First-principles data

1. the third intermediate in the aqueous cleavage of the Si-N bond of Si(NH2)F2-N(SiH3)2 (a cluster model of silicon nitride) by HF, 3 further explicit waters, etchant at 1 mol/L, associative path; at this point: adduct: ωB97M-V/SMD//B3LYP-D4 Si(central)–N(leaving) Wiberg index 0.44, IAO charge on the central Si atom 1.91 e, IAO charge q(N) of the leaving atom -1.09 e, Wiberg bond index (WBI) for the new Si-O bond 0.59
2. one N atom replacing one O atom in a-InGaZnO4, first shell of the O site before the defect is introduced: Zn at 1.96 Å, In at 2.03 and 2.08 Å: HSE06 (remark: a learned potential made the glass; not checked against measurements, and a related check on crystals missed; one site in one model) ΔE for filling V_O with ½N2 (q = 0 → -1, E_F = E_CBM, negative if favorable) 1.21 eV, ΔE for filling V_O with ½N2 (q = +2 → -1, E_F = E_CBM, negative if favorable) 1.03 eV